Computed values

Si-O bond breaking by H2F3⁻ (aqueous, SiO_xN_y cluster model Si(NH2)2(OH)-OSiH3), 3 further explicit waters, etchant at 1 mol/L, associative path by ωB97M-V/C-PCM//B3LYP-D4 (remark: this method missed its lab check; probably overstates the barrier, as another protonated group would leave first) → Gibbs energy of activation at 25 °C taken as the largest increase from the reactants or any preceding minimum 93.3 kJ/mol, log10(k_Eyring/s⁻¹) per bond at 25 °C with 1 mol/L etchant -3.6
a-InGaZnO (In:Ga:Zn = 3:1:1), O atom (bonded to 2 In, 1 Ga and 1 Zn; to 1 In, 1 Ga and 1 Zn without the defect; 2.88 Å from the defect) at an O vacancy (charge +2; the missing O was bonded to 2 In and 2 Zn; nearest metals In at 2.0 Å, In at 2.2 Å, Zn at 2.6 Å, Zn at 2.9 Å and Zn at 3.1 Å) by r2SCAN (remark: such values missed their lab check; a learned potential made the glass; includes a lasting rearrangement of the glass) → oxygen-17 quadrupolar coupling C_Q 4.43 MHz, electric field gradient asymmetry parameter 0.27
In-Zn-O in the amorphous phase (In:Zn at. ratio 1:2), O atom (neighbours Zn at 1.93 Å (which has 4 O), Zn at 1.98 Å (4 O), Zn at 2.05 Å (4 O), In at 2.23 Å (6 O)), defect-free, quenched sample 4, 1 eV broadening, energy scale calibrated to ZnO's measured peak by r2SCAN with half a core hole (remark: not checked against measurements; a learned potential made the glass) → O K-edge XAS peak cross-section (1st of 2 peaks) 1.17 Mb, maximum cross-section σ_max of O K-edge absorption peak 2 of 2 0.57 Mb
single Sc atom on freestanding monolayer 1H-MoTe2 with a V_Mo defect by rev-vdW-DF2 on r2SCAN+rVV10 geometries (remark: not checked against measurements; a trap on the path costs more to leave; leaving the opening costs more) → out-of-plane migration barrier through the layer from the landing site 0.26 eV
NiSi in Pnma, O trapped at a vacancy of Ni, O next to 3 Si, including the vacancy's formation, O taken from O2 gas, removed Ni referred to the pure element by PBEsol on rescaled r2SCAN geometries (remark: not checked against measurements) → heat of solution without zero-point correction 0.01 eV, solution energy including r2SCAN zero-point energy 0.05 eV
S_Si defect 3.8 Å beneath the Co/Si-terminated (110) surface of CoSi2 by BEEF-vdW on rescaled rev-vdW-DF2 geometries (remark: the same calculation in rev-vdW-DF2 missed its lab check on pure metals) → substitution energy ΔE_sub (S reservoir: H2S gas minus H2, Si reservoir: solid Si) 1.01 eV
a-InGaZnO4 (6.9 OH/nm²), band of the symmetric Si-Cl stretch of Cl bonded to Si (mixed with the skeletal bend at Si bonded to two Cl, O and Si; Si-Si stretch of Si bonded to three Cl and Si; the 3rd highest in wavenumber of 3 such; one mode per cell) at the reacting site after the step O-H* + Si2Cl6 → O-Si(SiCl3)Cl2* + HCl (SiCl3 = trichlorosilyl), 1.2 nm² cell by r2SCAN+rVV10 (remark: not checked against measurements; one small patch, and a learned potential made the glass; the product may have lower forms) → out-of-plane IR intensity per cell 6.9 km/mol
Si-N cleavage reaction in the SiN_x wet etch by aqueous H3PO4 (model cluster Si(NH2)3-NH2), 6 further explicit waters, etchant at 1 mol/L, associative path by r2SCAN-D4/SMD//B3LYP-D4 (remark: this method missed its lab check) → G_rel of the reactant complex (RC) at 25 °C, with the infinitely separated reactants set to zero -26.5 kJ/mol, Gibbs energy of activation for TS1 measured from the separated reactants (Si-O formation and H transfer, 25 °C) -1.9 kJ/mol, Gibbs free energy of the intermediate (adduct) relative to the separated reactants at 25 °C -90.1 kJ/mol, Gibbs energy of the Si–N cleavage transition state (TS2) at 25 °C measured from the reactants at infinite separation -43.1 kJ/mol, product-complex free energy at 25 °C, referenced to the free reactants -111.7 kJ/mol